{"compound": "C12H9NOS2", "space_group": "No. 14", "method": "DFT (LDA)", "remark": "doubtful: the result may have an error that comes from the set-up or the analysis", "conduction-band effective mass [m_e]": 5.82}
{"compound": "Cd3S2Te2Zn", "space_group": "No. 160", "method": "hybrid DFT (HSE06)", "conduction-band effective mass [m_e]": 0.14}
{"compound": "IrN2 (iridium pernitride)", "space_group": "No. 14", "system": "+1% axial strain in the [010] direction", "method": "DFT (PBEsol)", "conduction-band effective mass [m_e]": 1.42}
{"compound": "Cu2SSiTe3Zn", "space_group": "No. 7", "method": "PBEsol+D3(BJ)", "conduction-band effective mass [m_e]": 0.13}
{"compound": "InGa4Al2P7", "space_group": "R3m", "method": "DFT (r2SCAN)", "remark": "doubtful", "conduction-band effective mass [m_e]": 0.40}
{"compound": "Cs2ScTe4Y", "space_group": "No. 164", "method": "vdW-DF3-opt2", "conduction-band effective mass [m_e]": 0.61}
{"compound": "HgMg3Se2Te2", "space_group": "No. 38", "method": "DFT (r2SCAN)", "conduction-band effective mass [m_e]": 0.14}
{"compound": "MgSr2Te3", "space_group": "No. 164", "method": "DFT (r2SCAN)", "conduction-band effective mass [m_e]": 0.37}
{"compound": "HCl (hydrogen chloride)", "space_group": "No. 62", "system": "pressurized to 3 GPa", "method": "TASK", "conduction-band effective mass [m_e]": 0.67}
{"compound": "chalcopyrite CuAlSe2", "space_group": "I-42d", "system": "+3% biaxial strain in the (100) plane, other dimensions held", "method": "hybrid DFT (HSE06)", "conduction-band effective mass [m_e]": 0.16}
{"compound": "Al3As5Ga2", "space_group": "No. 8", "method": "SCAN+rVV10", "remark": "doubtful", "conduction-band effective mass [m_e]": 0.10}
{"compound": "C4H4Cl2HgN2O", "space_group": "No. 14", "system": "pressurized to 6 GPa", "method": "r2SCAN+D3(BJ)", "remark": "doubtful: two programs disagree under rVV10", "conduction-band effective mass [m_e]": 1.44}